{"compound": "AlTi2", "space_group": "P-62m", "method": "SG4", "mean density of states in a window of roughly ±0.2 eV centred on EF [states/eV per atom]": 0.704}
{"compound": "TiAuCuIn", "space_group": "F-43m", "system": "(110) surface, 6.8 Å film", "method": "DFT (PBEsol)", "mean density of states in a window of roughly ±0.2 eV centred on EF [states/eV per atom]": 0.921}
{"compound": "Bi2Pd", "space_group": "Fm-3m", "system": "(110) surface, 7.2 Å film", "method": "MGGAC", "mean density of states in a window of roughly ±0.2 eV centred on EF [states/eV per atom]": 0.441}
{"compound": "AlRhRuNb", "space_group": "P4mm", "method": "DFT (r2SCAN)", "mean density of states in a window of roughly ±0.2 eV centred on EF [states/eV per atom]": 0.601, "Fermi-surface average of vF [10⁵ m/s]": 4.301}
{"compound": "CuAuSr2", "space_group": "P21/m", "method": "HSEsol+SOC", "mean density of states in a window of roughly ±0.2 eV centred on EF [states/eV per atom]": 0.476}
{"compound": "Pt8Ge", "space_group": "I4/mmm", "system": "(100) surface, 4.1 Å film", "method": "hybrid DFT (HSE06)", "mean density of states in a window of roughly ±0.2 eV centred on EF [states/eV per atom]": 0.962}
{"compound": "LiO3(010)", "space_group": "Imm2", "system": "9.9 Å thin film", "method": "hybrid DFT (HSE06)", "mean density of states in a window of roughly ±0.2 eV centred on EF [states/eV per atom]": 0.136}
{"compound": "Ag3Y2Ba(110)", "space_group": "P4/mmm", "system": "10.5 Å thin film", "method": "DFT (LDA)", "mean density of states in a window of roughly ±0.2 eV centred on EF [states/eV per atom]": 0.823}